monoclinic zirconium(IV) oxide, Sb_{Zr} center, spin-1/2 center with charge 0 and roughly C1 symmetry by DD-PBE0 on HSE06 geometries (remark: this charge is never the stable one) => net spin on all the O atoms 0.61 electrons, net spin on all the Sb atoms 0.33 electrons, net spin on all the Zr atoms 0.06 electrons
alpha-quartz silicon(IV) oxide (space group P3221), O_{i}–O_{i} pair, 0 charge state, S = 1, near-C1 symmetry by PBEsol on HSE06 geometries => net spin on all the O atoms 1.99 electrons, net spin on all the Si atoms 0.01 electrons
wurtzite ZnO (space group P63mc), vacancy of Zn, charge -1, spin 1/2, about Cs symmetry by PBEsol on HSE06 geometries => net spin on all the O atoms 0.86 electrons, net spin on all the Zn atoms 0.14 electrons
rutile SnO2 (space group P42/mnm), vacancy of Sn, charge -1, spin 1/2, about C1 symmetry by DD-PBE0 on HSE06 geometries (remark: the state is in doubt) => net spin on all the O atoms 1.00 electrons, net spin on all the Sn atoms 0.00 electrons